Calculated properties

According to ωB97M-V/SMD//B3LYP-D4, the aqueous-phase reaction Ga(OH)₂(H₂O)-NHGa(OH)₂(H₂O) + H₂O₂ breaking the Ga-N bond but not the O-O bond of H₂O₂ (cluster model of GaN) (3 extra explicit H2O, [etchant] = 1 M, incoming ligand coordinates to the metal first) (remark: this method missed its lab check; the metal has fewer neighbors than in many solids, so may react far more easily than its film; the metal may hold too few waters; ωB97M-V's barriers on metals are below measured ones; forms with a further bridge, which can be much lower, were left out) has an implicit solvation contribution to the free energy barrier at 25 °C of 34.7 kJ/mol, a zero-point energy contribution to the Gibbs free energy of activation at 25 °C of -4.4 kJ/mol, a thermal enthalpy contribution to ΔG‡ at 25 °C of -1.7 kJ/mol and a −TΔ‡S (25 °C) of 3.8 kJ/mol.